ordered MgBe2S1.5Se1.5 [#156] was studied in hybrid DFT (HSE06), where its enthalpy of formation equals -1.13 eV per atom.
Si3CGe2 [I-4m2] was studied in DFT (LDA), where its D(E) averaged from about 0.2 eV below to about 0.2 eV above EF equals 0.061 states/eV per atom.
Pd1 Se2 [#14] (+2% biaxial strain parallel to (001)) was studied in r2SCAN+rVV10, where its min. optical phonon freq. at Γ (imag. as negative) equals 73.59 1/cm.
ZrNbAs2 [P-6m2] was studied in DFT (PBEsol), where its D(E) averaged from about 0.2 eV below to about 0.2 eV above EF equals 0.535 states/eV per atom, its G_VRH equals 68.07 GPa, its isotropic Young's modulus in the Voigt–Reuss–Hill (VRH) scheme equals 176.4 GPa, its C11 equals 193.9 GPa, its C12 equals 101.7 GPa and its C13 equals 124.5 GPa.